Simulation summary

Task: estimate the SCAN result for TiCoP (F-43m) (remark: doubtful).
Answer: harmonic average of the effective mass of holes over crystal directions 1.314 m_e

Task: estimate the SCAN+rVV10 result for C<sub>34</sub>H<sub>16</sub> (P2<sub>1</sub>/c) (-1.5% (001) biaxial strain).
Answer: harmonic average of the effective mass of holes over crystal directions 2.771 m_e

Q: What does DFT (PBEsol) give for Al<sub>3</sub>As<sub>2</sub>GaNP (Cm) (remark: doubtful)?
A: The harmonic average of the effective mass of holes over crystal directions is 0.267 m_e.

Task: estimate the r²SCAN+D3(BJ) result for C<sub>2</sub>MgN<sub>2</sub>Se<sub>2</sub> (P2<sub>1</sub>/c).
Answer: harmonic average of the effective mass of holes over crystal directions 1.372 m_e